First-principles data

Calculations on a C atom (in C5H7O2; bonded to O and 2 C; one of 2 alike) of reacted acetylacetone (enol) (split into C5H7O2 (on La) and H (on O)) on clean (0001) surface of hexagonal La2O3 (surface concentration Γ = 0.83 nm⁻²) with r²SCAN ΔSCF on r²SCAN+rVV10 geometries (remark: not checked against measurements; other products may be lower) yield an initial-state part of the C 1s shift (relative to C bonded to O and 2 C in gaseous Hacac, C-O 1.25 Å, C-C 1.43 to 1.50 Å) of 0.24 eV. With r²SCAN ΔSCF on r²SCAN+rVV10 geometries, we obtain for a C atom (in C4H9O2Sb; bonded to 2 H, O and C) of the adsorbed product of the step O-Sb(OEt)2* + H → O-Sb(OEt)(OCHMe)* + H2 (earlier: Sb(OEt)3 binds at O-H and loses OEt as EtOH) on silanol-terminated SiO2 (α-cristobalite, (101) face) with 4.9 single ≡Si–OH sites per nm² (surface concentration Γ = 0.61 nm⁻²) (remark: not checked against measurements; the product may have lower forms) an initial-state part of the C 1s shift (relative to C bonded to 2 H, O and C in gaseous Sb(OEt)3) of 0.69 eV. Calculations on a C atom (bonded to 3 H and Al; one of 2 alike) of intact adsorbed AlMe2Cl on NH-terminated TiN(111) (1 ML of NH on the sites of the next N layer) (surface concentration Γ = 1.08 nm⁻²) with r²SCAN ΔSCF on r²SCAN+rVV10 geometries (remark: not checked against measurements; an idealized termination; a bond of the surface opens) yield an initial-state part of the C 1s shift (relative to C bonded to 3 H and Al in gaseous AlMe2Cl, after adding the adsorbate-free surface's work function) of -2.24 eV. With r²SCAN ΔSCF on r²SCAN+rVV10 geometries, we obtain for a C atom (in C8H8O2Ru; bonded to H, 2 C and Ru; one of 4 alike) of reacted tricarbonyl(1,3-cyclohexadiene)ruthenium (split into C8H8O2Ru (on Ru) and CO (on Ru)) on uncovered (0001) face of ruthenium (surface concentration Γ = 0.99 nm⁻²) (remark: not checked against measurements; other products may be lower) an initial-state part of the C 1s shift (relative to C bonded to H, 2 C and Ru in gaseous Ru(chd)(CO)3, a mean over 4 such atoms, after adding the adsorbate-free surface's work function) of 0.62 eV.